Computed values

orthorhombic Ba<sub>2</sub>CaBi<sub>2</sub> in Cmc2<sub>1</sub> | G₀W₀@r²SCAN (with r²SCAN's spin-orbit coupling added) | computed minimum direct band gap (G0W0+SOC): 1.40 eV | computed difference between the direct and fundamental band gaps (G0W0+SOC): 0.06 eV
cubic RaGe<sub>2</sub>Te<sub>3</sub>Se<sub>2</sub> in Fd-3m | G₀W₀@r²SCAN (with r²SCAN's spin-orbit coupling added) | computed minimum direct band gap (G0W0+SOC): 1.63 eV | computed difference between the direct and fundamental band gaps (G0W0+SOC): 0.03 eV
CsAlO2 in Cmce | G₀W₀@r²SCAN (with r²SCAN's spin-orbit coupling added) | computed minimum direct band gap (G0W0+SOC): 6.89 eV | computed difference between the direct and fundamental band gaps (G0W0+SOC): 0.07 eV
SrIn2AsP in Pnma | G₀W₀@r²SCAN (with r²SCAN's spin-orbit coupling added) | computed minimum direct band gap (G0W0+SOC): 0.69 eV | computed difference between the direct and fundamental band gaps (G0W0+SOC): 0.00 eV
trigonal BSO<sub>4</sub>F in P3 | G₀W₀@r²SCAN | computed minimum direct band gap (G0W0+SOC): 11.22 eV | computed difference between the direct and fundamental band gaps (G0W0+SOC): 0.09 eV
alpha-alane (AlH<sub>3</sub>) | G₀W₀@r²SCAN | computed minimum direct band gap (G0W0+SOC): 5.00 eV | computed difference between the direct and fundamental band gaps (G0W0+SOC): 0.13 eV
triclinic Be<sub>2</sub>AlVO<sub>6</sub> in P-1 | G₀W₀@r²SCAN | computed minimum direct band gap (G0W0+SOC): 3.57 eV | computed difference between the direct and fundamental band gaps (G0W0+SOC): 0.10 eV
cubic Mg<sub>3</sub>BeTe<sub>4</sub> in P-43m | G₀W₀@r²SCAN (with r²SCAN's spin-orbit coupling added) | computed minimum direct band gap (G0W0+SOC): 3.80 eV | computed difference between the direct and fundamental band gaps (G0W0+SOC): 0.02 eV
monoclinic HgGe<sub>3</sub>Si<sub>4</sub>As<sub>2</sub> in C2 | G₀W₀@r²SCAN (with r²SCAN's spin-orbit coupling added) | computed minimum direct band gap (G0W0+SOC): 1.42 eV | computed difference between the direct and fundamental band gaps (G0W0+SOC): 0.23 eV
rutile GeO<sub>2</sub> in P4<sub>2</sub>/mnm | G₀W₀@r²SCAN (with r²SCAN's spin-orbit coupling added) | computed minimum direct band gap (G0W0+SOC): 4.50 eV | computed difference between the direct and fundamental band gaps (G0W0+SOC): 0.00 eV
orthorhombic Ba<sub>2</sub>ZnS<sub>3</sub> in Pnma | G₀W₀@r²SCAN (with r²SCAN's spin-orbit coupling added) | computed minimum direct band gap (G0W0+SOC): 3.50 eV | computed difference between the direct and fundamental band gaps (G0W0+SOC): 0.00 eV
tetragonal BiScO<sub>4</sub> in I-4m2 | G₀W₀@r²SCAN (with r²SCAN's spin-orbit coupling added) | computed minimum direct band gap (G0W0+SOC): 3.39 eV | computed difference between the direct and fundamental band gaps (G0W0+SOC): 0.35 eV
tetragonal BaGe<sub>2</sub>TeSe<sub>4</sub> in I4<sub>1</sub>22 | G₀W₀@r²SCAN (with r²SCAN's spin-orbit coupling added) | computed minimum direct band gap (G0W0+SOC): 2.09 eV | computed difference between the direct and fundamental band gaps (G0W0+SOC): 0.00 eV
rhombohedral ordered LiTa<sub>0.5</sub>Nb<sub>0.5</sub>O<sub>3</sub> in R3 | G₀W₀@r²SCAN (with r²SCAN's spin-orbit coupling added) | computed minimum direct band gap (G0W0+SOC): 5.57 eV | computed difference between the direct and fundamental band gaps (G0W0+SOC): 0.07 eV
triclinic Al<sub>2</sub>Si<sub>4</sub>O<sub>10</sub>(O<sub>2</sub>) in P-1 | G₀W₀@r²SCAN | computed minimum direct band gap (G0W0+SOC): 8.10 eV | computed difference between the direct and fundamental band gaps (G0W0+SOC): 0.01 eV
orthorhombic SnO<sub>2</sub> in Pbcn | G₀W₀@r²SCAN (with r²SCAN's spin-orbit coupling added) | computed minimum direct band gap (G0W0+SOC): 3.57 eV | computed difference between the direct and fundamental band gaps (G0W0+SOC): 0.00 eV